formula, case, method, remark, "log10 of the Eyring rate per bond in s⁻¹ (80 °C, 1 mol/L of etchant)"
aqueous-phase scission of the silicon–oxygen bond in SiF3-OSi(OH)2F (a molecular model for SiO2) by the F⁻ ion, "3 further explicit waters, etchant at 1 mol/L, associative path", LC-ωPBE-D3(BJ)/SMD//B3LYP-D4, this method missed its lab check; the change with temperature is unreliable, 6.1
aqueous Ge–Si oxidation reaction between H2O2 and the Ge(SiH3)(OH)2–SiH3 molecular cluster model of SiGe, "3 further explicit waters, etchant at 1 mol/L, multistep oxidation", PBE0-D3(BJ)/SMD//B3LYP-D4, this method missed its lab check; the change with temperature is unreliable; ωB97M-V's barriers for Ge and SiGe are far above those from measured etch rates, -0.6